DFT results

Task: estimate the r²SCAN-D4/SMD//B3LYP-D4 result for the aqueous cleavage of the Si-O bond of Si(OH)2-O in the ring Si(OH)2O(SiH2O)3 (a cluster model of SiO2) by F⁻ (3 added explicit waters, c(etchant) = 1 mol/L, along the associative path) (remark: this method missed its lab check; the change with temperature is unreliable).
Answer: log10 of the per-bond transition state theory rate in s⁻¹ at 80 °C in 1 M etchant 3.6